First-principles data

Compound & Space group & Functional & Result \\
\hline
rubidium hexafluoroantimonate & R$\bar{3}$ & HSE & high-frequency dielectric constant ε$_∞$ 1.98; refractive index (RI) 1.41; Δn 0.011; R (below E$_g$) 0.028; electronic polarizability 7.55 Å³ per formula unit \\
Ag1 O6 Ta1 W1 & R3 & r²SCAN & Kurtz–Perry effective second-harmonic generation coefficient d$_{KP}$ 19.0 pm/V; largest nonlinear optical coefficient d with fundamental and second harmonic polarised in the same direction 25.8 pm/V; nonlinear optical Miller delta δ$_M$ 0.181 pm/V \\